{"formula": "non-crystalline InGaZnO4", "case": "O atom (neighbours Ga at 1.84 Å (which has 4 O), Zn at 2.00 Å (4 O), Zn at 2.10 Å (5 O), Zn at 2.22 Å (5 O)), defect-free quenched configuration #5, spectral broadening 1 eV, measured ZnO peak used as the energy calibration standard", "xc": "r2SCAN with half a core hole", "remark": "such values missed their lab check; a learned potential made the glass", "onset of the O K-edge absorption (where the cross-section reaches 0.25 Mb) [eV]": 532.38, "centroid of the O K-edge absorption (over 528 to 548 eV) [eV]": 538.84, "peak energy of the O K-edge absorption (1st of 4 peaks) [eV]": 535.2, "peak energy of the O K-edge absorption (2nd of 4 peaks) [eV]": 538.4, "peak energy of the O K-edge absorption (3rd of 4 peaks) [eV]": 541.7, "peak energy of the O K-edge absorption (4th of 4 peaks) [eV]": 545.7}